Simulation summary

compound & system & functional & remark & isotropic Se-77 hyperfine coupling of the atom with the most spin (charge state -1) [MHz] \\
\hline
an N dangling bond (backed by two Si) with Se in place of the N near the interface of Si3N4 on the polar faces of Al0.25Ga0.75N & 3.3 Å into the amorphous Si3N4 from interface 1, the metal face, (0001), of Al0.25Ga0.75N against Si3N4 & hybrid DFT (HSE06) & one site in one model; this method missed its lab check & 0.4 \\